DFT results

compound  system  functional  remark  principal component of A(¹⁴N) with the smallest absolute value [MHz]  ¹⁴N HFC principal value A<sub>ii</sub> (second largest in magnitude) [MHz]  A(¹⁴N) principal value (largest in magnitude) [MHz]  part of the ¹⁴N hyperfine constant a<sub>iso</sub> due to core-electron spin polarization [MHz]
alpha-gallium nitride  fluorine dopant on a nitrogen site, charge +1, spin 1/2, about Cs symmetry, nucleus: N with 4 Ga at 1.94 to 1.95 Å, 1.95 Å from the atom with the most spin, mean of 2 alike  DFT-HSE06  this charge is never the stable one  21.2  21.3  29.1  -2.17
beta-silicon nitride  complex of a magnesium dopant on a silicon site and a nitrogen monovacancy, charge 0, spin 1/2, on the N site with 3 Si at a mean 1.73 Å, about Cs symmetry, nucleus: N with 3 Si at 1.69 to 1.77 Å, 4.64 Å from the atom with the most spin  DFT-HSE06  this charge is never the stable one  12.2  12.4  19.8  -2.22